| compound | theory | remark | formation energy of the neutral defect, referenced to bcc Ta and bcc W [eV] |
|---|---|---|---|
| Ta on W's site in free-standing monolayer WS2 (2H) under 2% biaxial tension | rev-vdW-DF2 | not checked against measurements | -0.71 |